We ran r2SCAN on YRu2Al10 [Cmcm] and found that its mean atomic volume is 16.1 A^3/atom. We ran r2SCAN on Na3PO4 [Pmn21] (remark: without LO-TO splitting) and found that its highest-frequency Γ mode without LO–TO splitting is 1048 1/cm. When the Ti3PbO7 (100) surface [P21/m] is calculated with r2SCAN, the ionization potential is 5.74 eV. When V4MgS8 [F-43m] is calculated with HSE06, the computed band gap is 1.65 eV. When the Be3ZnTe4 (331) surface [P-43m] is calculated with r2SCAN, the surface energy is 0.53 J/m^2. We ran r2SCAN on the Rh6NbZr (10-10) surface [P63/mmc] and found that its surface energy is 2.50 J/m^2. We ran r2SCAN on Cu4PdTb [F-43m] and found that its calculated density is 10.04 g/cm³, its formation energy ΔEcp relative to the most competing phases is -19 meV/atom and its D(EF) is 0.62 per eV per atom. We ran r2SCAN+rVV10 on NaSbI4 [P2/c] and found that its net magnetic moment μ is 0.00 μ_B/atom. We ran G₀W₀@r2SCAN on Pd4Au3Al [I4/mmm] and found that its G0W0 electron lifetime at 2 eV is 12.5 fs, its electron IMFP at 2 eV (G0W0) is 13.2 nm, its electron IMFP at 5 eV (G0W0) is 2.8 nm, its hot-hole lifetime at 2 eV (G0W0) is 5.7 fs and its hot-hole inelastic mean free path λh at 2 eV from one-shot GW is 1.13 nm. We ran Meep, on r2SCAN+rVV10 on BiIn2Ca [P4/nmm] and found that its extinction ratio of the wire grid at 193 nm is 6.4 dB and its transmission of the wire grid at 193 nm is 25 %. We ran HSE06 on Nb2CdBa3O9 [P-3m1] and found that its computed smallest valence-to-conduction band separation at the same k-point is 4.63 eV. We ran r2SCAN on V3P [P42/n] and found that its bulk modulus K is 214 GPa. We ran r2SCAN+rVV10 on Bi4Hg3Sb2 [P-1] and found that its plasma frequency anisotropy ωp,mid/ωp,max along the principal axes is 0.86, its solar absorption efficiency of a flat surface is 28 %, its visible light transmittance of a film 10 nm thick is 15 %, its localised surface plasmon Q factor (−ε1/ε2) for 633 nm light is 0.68, its spectral reflectance at 633 nm is 75 % and its reflectivity difference ΔR between polarisations at λ = 633 nm is 7 points. We ran r2SCAN on Ga3PtY [I4mm] and found that its net magnetic moment μ is 0.00 μ_B/atom. When OsWTa2 [Fm-3m] is calculated with PBEsol with the coupling to phonons, with spin-orbit coupling, the Sommerfeld constant γ calculated with spin-orbit interaction is 3.16 mJ/(mol K²). When Ge2SeS [P21/m] is calculated with derived from AMSET without the carriers' screening of phonons (r2SCAN's bands fitted to HSE06's, with spin-orbit coupling), and from the phonons' Boltzmann equation (r2SCAN+rVV10), the ZT_max (p-type, T = 600 K, κph scaled from 300 K) is 0.453.